{"compound": "HfCp(NH)Cl3 adsorbed on Hf/N-terminated HfN(100)", "method": "rev-vdW-DF2", "shortest Hf-Hf bond length at the adsorbate/surface interface [Å]": 3.49, "d_min(Cl–Hf), adsorbate Cl to surface Hf [Å]": 2.59, "d_min(N–Hf), adsorbate N to surface Hf [Å]": 2.12, "longest intra-adsorbate Hf-C bond length [Å]": 2.53, "d(C–C) in the adsorbate [Å]": 1.42, "longest intra-adsorbate Hf-Cl bond length [Å]": 2.68}